NaHP2O6 [P-1] by PBE -> magnetic moment per atom 0.00 μ_B/atom
SiO2 [Cc] by r2SCAN -> magnetic moment per atom 0.00 μ_B/atom
LuK3Br6 [P-31c] by r2SCAN+rVV10 -> magnetic moment per atom 0.00 μ_B/atom
BeLi2C [Cmcm] by r2SCAN -> magnetic moment per atom 0.00 μ_B/atom
CoLi3H6 [R-3] by PBE -> magnetic moment per atom 0.00 μ_B/atom
ZnLi2O2 [Pna21] by r2SCAN -> magnetic moment per atom 0.00 μ_B/atom
NaAlS2 [Pmc21] by HSEsol -> magnetic moment per atom 0.00 μ_B/atom
CuPdFe [Imm2] by r2SCAN -> magnetic moment per atom 1.15 μ_B/atom
Zr4AsTe3 [P-6m2] by r2SCAN -> magnetic moment per atom 0.07 μ_B/atom
Mn9O8Cl2 [P-4m2] by r2SCAN+U (remark: the magnetic order is undecided) -> magnetic moment per atom 0.26 μ_B/atom
MnScB4 [Cmmm] by r2SCAN -> magnetic moment per atom 0.00 μ_B/atom
ScCrHfO5 [Cc] by PBE -> magnetic moment per atom 0.00 μ_B/atom
barium tellurite (BaTeO3) [R3m] by r2SCAN -> magnetic moment per atom 0.00 μ_B/atom
TaCuRb2S4 [F222] by r2SCAN+rVV10 -> magnetic moment per atom 0.00 μ_B/atom
LiAsSe [P2/c] by r2SCAN -> magnetic moment per atom 0.00 μ_B/atom
lead zinc tungstate (Pb2ZnWO6) [C2] by r2SCAN -> magnetic moment per atom 0.00 μ_B/atom